Task: estimate the r2SCAN meta-GGA result for Mg6GaO8 (Fm-3m, No. 225).
Answer: magnetic moment per atom 0.07 μ_B/atom

Task: estimate the r²SCAN+rVV10 result for BaCu3GeO (I4/mmm, No. 139).
Answer: volume per atom 16.0 Å³/atom

Q: What does r2SCAN meta-GGA give for Li6InN3 (Pnma, No. 62)?
A: The volume per atom is 9.7 Å³/atom.

Q: What does r²SCAN+U+rVV10 give for a TiSb(PO4)3(0001) slab (R-3, No. 148) (remark: about 1.1 eV more on a face of like energy)?
A: The VBM depth below vacuum (semi-local functional) is 8.54 eV and the electron affinity Eea calculated with a semilocal XC functional is 4.82 eV.

Task: estimate the HSE06 hybrid DFT result for KGaS2 (C2/c, No. 15).
Answer: calculated energy band gap 3.78 eV

Task: estimate the r²SCAN+rVV10 result for a CdGa2Al2SiSb6(107) slab (I-42d, No. 122).
Answer: E_surf 0.72 J/m^2

Task: estimate the r²SCAN+rVV10 result for Nb5MoSb4Te10 (Fmm2, No. 42).
Answer: calculated energy band gap 0.00 eV

Q: What does the Bethe-Salpeter equation (on r²SCAN's bands) give for Cs8Hf2Zr2Ti11GeO35Te (P1, No. 1) (gap: G0W0)?
A: The Bethe-Salpeter binding energy Eb of the first singlet exciton is 1.260 eV, the energy of the first non-dark singlet exciton relative to the lowest singlet is 116 meV and the ΔEST is 60.6 meV.